Q: What does PBE0-D3(BJ)//ωB97X-D3(BJ) give for gas-phase negative ion formation via e⁻ + GeH₂(PH₃) → GeH(PH₃) + H⁻ (remark: not checked against measurements)?
A: The thermochemical threshold energy at 0 K is 2.22 eV.

Q: What does r²SCAN with semicore states give for an O atom (bonded to 1 In, 1 Ga and 1 Zn at 1.80 to 2.11 Å) in amorphous InGaZnO₄ generated with a cooling rate of 270 K/ps (sample 7, generated by quenching, no defect introduced) (remark: such values missed their lab check; a learned potential made the glass)?
A: The quadrupole coupling C_Q of ¹⁷O is 3.76 MHz.

Q: What does ωB97M-V/SMD//B3LYP-D4 with 12 explicit outer waters and a learned potential's vibrations give for the aqueous conversion of [Sr(C3H2O4)(H2O)6] (square antiprismatic, singlet, ligand bound by 2 carboxyl O) to [Sr(C3H2O4)(H2O)7] (dodecahedral, singlet, ligand bound by 1 carboxyl O) (balanced by liquid water; ligand, in any protonation state: malonate) (remark: not checked against measurements; unsure by about 10 kJ/mol)?
A: The standard Gibbs energy change at 25 °C is 3.0 kJ/mol.

Task: estimate the LC-ωPBE-D3(BJ)/SMD//B3LYP-D4 result for Si–N bond cleavage in SiF₃-N(SiH₃)₂ (a silicon nitride cluster model) by OH⁻ with N(CH₃)₄⁺ in aqueous solution (3 additional explicit water molecules, 1 M preassociated etchant, associative pathway) (remark: this method missed its lab check; ωB97M-V's Si-N barriers are far below those from measured etch rates).
Answer: Gibbs energy barrier at 25 °C (largest rise from the reactants or any minimum reached first) 82.9 kJ/mol and log10 of the Eyring rate per bond in s⁻¹ (25 °C, 1 mol/L of preassociated etchant) -1.7

Task: estimate the vdW-DF2 result for H₂Se/H(1 ML, fcc)/Ru(0001) (associative (non-dissociative) adsorption at 0.99 nm⁻²) (remark: not checked against measurements).
Answer: adsorption energy (negative if bound) -0.20 eV

Q: What does HSE06 on r²SCAN+rVV10 geometries give for rutile TiO2 with 1 Mg for Ti and 1 O vacancy in 8 formula units (lowest arrangement found, (110) film at 0% biaxial strain, space group Cm) (remark: not checked against measurements; for one orientation of the dopants)?
A: The theoretical band gap is 3.78 eV.

Q: What does ωB97X-D3(BJ) give for gaseous Rh(CO) (name: carbonylrhodium)?
A: The zero-point energy is 0.202 eV.

Q: What does rev-vdW-DF2 give for an ordered monolayer of the phosphonic acid C12H27O3P (R-PO(OH)2 → RPO3* + H2, R = dodecyl) on adsorbate-free Mo(110) surface (4.09 × 10¹⁴ molecules/cm², 2 per cell) (remark: not checked against measurements)?
A: The reaction energy per molecule (from the uncoated surface and the gas, negative if favourable) is -4.14 eV, the reaction energy per area (from the uncoated surface and the gas, negative if favourable) is -16.9 eV/nm² and the work function of the uncoated surface is 4.84 eV.